{"compound": "I4/mmm tungsten disilicide (001) on top of P6₃/mmc gallium(II) sulfide (0001)", "method": "r²SCAN+rVV10", "remark": "this method failed a lab check: work of separation", "work of separation [J m-2]": 0.447}
{"compound": "P6̄m2 niobium nitride (101̄2) on top of I4̄ zinc aluminum telluride (100)", "method": "r²SCAN+rVV10", "d_min (film–substrate) [Å]": 2.66, "interface dipole [eV]": -1.28}
{"compound": "I4₁/amd indium sulfide (001) on top of F4̄3m aluminum phosphide (100)", "method": "r²SCAN+rVV10", "work of separation [J m-2]": 1.96, "d_min (film–substrate) [Å]": 2.23, "interface dipole [eV]": 0.789}
{"compound": "Ta6Co16Si7", "space_group": "Fm-3m", "method": "DFT-r2SCAN", "cell volume per atom [A^3/atom]": 12}
{"compound": "Ba₀.₅Pb₀.₅HfO₃/Sr₀.₅Pb₀.₅HfO₃, pseudomorphic on Sr₀.₅Pb₀.₅HfO₃(001)", "method": "a dielectric-dependent hybrid with spin–orbit coupling", "remark": "this method failed a lab check: barrier for electrons", "conduction band offset E_c(second layer) − E_c(first layer) [eV]": 0.184}
{"compound": "nickel(111) on top of SnO2-terminated barium stannate (001) (cubic perovskite structure)", "method": "r²SCAN+rVV10 with HSE06 band edges", "electron barrier height [eV]": 0.00663}
{"compound": "tellurium dioxide/molybdenum ditelluride bilayer", "method": "r²SCAN+rVV10 with HSE06 band edges", "remark": "this method failed a lab check: barrier for holes", "valence band offset E_v(bottom layer) − E_v(top layer) [eV]": 1.57}
{"compound": "nickel(001) on top of boron oxide (011̄1) (trigonal boria structure)", "method": "r²SCAN+rVV10", "remark": "this method failed a lab check: a work of adhesion's change between two substrates", "work of separation [J m-2]": 0.610, "work of adhesion W_ad (at most 2γ_metal) [J m-2]": 0.607, "wetting angle θ [°]": 142}
{"compound": "monolayer SnSe2 on Y(0001)", "method": "r²SCAN+rVV10", "remark": "the sheet didn't stay whole", "unrelaxed interfacial cleavage energy [J m-2]": 8.46, "vertical separation d_z at the interface [Å]": 0.974, "work function Φ of the contact [eV]": 3.33, "vacuum level change (sheet-covered minus bare surface) [eV]": 1.68}
{"compound": "Fddd titanium digermanide (010) on top of Pnma dicalcium germanide (100)", "method": "r²SCAN+rVV10", "d_min (film–substrate) [Å]": 2.53, "interface dipole [eV]": 2.59}
{"compound": "C2/c Bi2Se3O10(100) on I-42d CuInSe2(101)", "method": "r²SCAN+rVV10 with HSE06 band edges", "valence band offset E_v(film) − E_v(substrate) [eV]": -3.90, "conduction band offset E_c(film) − E_c(substrate) [eV]": 0.0479}
{"compound": "Fm3̄m strontium sulfide (100)/P6₃/mmc molybdenum diselenide (0001) heterointerface", "method": "r²SCAN+rVV10 with HSE06 band edges", "valence band offset E_v(film) − E_v(substrate) [eV]": 0.227, "conduction band offset E_c(film) − E_c(substrate) [eV]": 2.24}